Within r2SCAN, a neutral Ba interstitial in BaScP2O8 [P-3m1] (36-atom cell) is found to have a maximum host-atom displacement of 0.188 Å.
A neutral palladium self-interstitial (Pdᵢ) in trigonal In₂PdRh₃Y₂ [P3m1] (32 atoms per supercell) was studied in r2SCAN, where its maximum host-atom displacement equals 2.883 Å.